Simulation summary

Ba3PtZrSe2S4 (Cc) | HSEsol | net magnetic moment 0.00 μB per atom
RhCoAs (#62) | r²SCAN | net magnetic moment 0.28 μB per atom